We ran r²SCAN+rVV10 on zinc-blende AlP (F-43m) and found that its crystallographic density D_x is 2.35 g cm⁻³, its energy relative to the most stable decomposition products is -561 meV atom⁻¹ and its E_coh per atom is 4.37 eV/atom. In the lab, it shows a density of 2.4 g/cm³ (cubic, 300 K) and a cohesive energy of 4.21 eV per atom (atomisation enthalpy).
We ran r²SCAN on ordered CaTa0.5Nb0.5O2F (Ima2) and found that its crystallographic density D_x is 5.98 g cm⁻³, its energy relative to the most stable decomposition products is 16 meV atom⁻¹ and its E_coh per atom is 6.48 eV/atom.